* bare Cu(111), reaction CoCp(CO)2 → Co(C5H5)(CO)* + CO* (CoCp(CO)2 = dicarbonyl(cyclopentadienyl)cobalt), 0.88 nm² cell: rev-vdW-DF2//r2SCAN+rVV10 (remark: not checked against measurements; a structure isn't fully relaxed) reaction energy (from the separated reactants to the adsorbed products) -1.06 eV
* bare TiN(100) surface, reaction Mo(CO)6 → Mo(CO)5* + CO* at a full inhibitor layer of butanethiol (bound by BuSH → C4H9S* + ½ H2; 5.6 per nm²), less one molecule per cell,, A = 1.78 nm² per cell: r2SCAN+rVV10 (remark: not checked against measurements; other bonds change too; the reference layer relaxed to a lower form) reaction energy (from the separated reactants to the adsorbed products) 0.92 eV
* clean (10-10) surface of ruthenium, reaction Hf(NMe2)4 → C8H23HfN4* + H* (by C-H scission; Hf(NMe2)4 = tetrakis(dimethylamido)hafnium) at a full inhibitor layer of aniline (bound by aniline → C6H6N* + ½ H2; 3.3 per nm²), A = 0.92 nm² per cell: r2SCAN+rVV10 (remark: not checked against measurements; r2SCAN+rVV10's magnetism here may be an artefact; the inhibitors move aside, over an unknown barrier) reaction energy (from the separated reactants to the adsorbed products) -0.15 eV
* amorphous HfO2 with 6.7 F per nm², reaction [C2H6N]* + MoO2Cl2 → Cl* + [C2H6N]MoO2Cl at a full inhibitor layer of (dimethylamino)trimethylsilane (bound by SiMe3(NMe2) + F* → C2H6N* + SiC3H9F; 2.5 per nm²), less one molecule per cell,, 1.19 nm² cell: r2SCAN+rVV10 (remark: not checked against measurements; one patch of a glass that a learned potential made; other bonds change too; the slab has a lower form) reaction energy (from the separated reactants to the adsorbed products) -2.28 eV, reaction energy (from the separated reactants to the separated products) -0.84 eV